Computed values

crystal & symmetry & case & method & remark & result & measured \\
\hline
4H-ZnS & P63mc & started as P63mc (form 2) & mBJ & - & calculated band gap 3.77 eV & band gap 3.85 eV (4H) \\
ordered GaSe0.25S0.75 & - & two-dimensional crystal, +0.8% uniaxial strain in its plane, at right angles to a shortest lattice vector & r²SCAN+D3(BJ) & doubtful & ionisation energy 6.41 eV & - \\
Sn2GeC & P-4m2 & - & DFT (r2SCAN) & - & electronic DOS in a window of about ±0.2 eV centered on the Fermi energy 0.129 states/eV per atom & - \\
wurtzite copper hydride & - & +2% biaxial strain in the (10-10) plane & GW (G₀W₀@PBEsol) & - & calculated band gap 0.84 eV & - \\
Rb4GaVF12 & P-3m1 & +3% uniaxial strain along [0001], other dimensions held & DFT (PBE) & doubtful & direction-averaged hole mass mh (harmonic mean) 6.409 m_e & - \\
Sc2BaSnO6 & R3 & - & DFT (PBE) & - & effective mass of electrons 0.54 m_e & - \\
SnGeSi2O8 & Cmm2 & -2% biaxial strain in the (001) plane & DFT (PBE) & - & direction-averaged hole mass mh (harmonic mean) 1.445 m_e; energy difference ΔE with respect to the unstrained lattice 8.891 meV atom⁻¹; average in-plane stress (tensile positive) -7.730 GPa & - \\
BaSrHfTiO6 & F-43m & -2.25% biaxial strain in the (001) plane & DFT (PBEsol) & without LO-TO splitting & maximum zone-center phonon frequency (no LO-TO splitting) 874 cm⁻¹ & - \\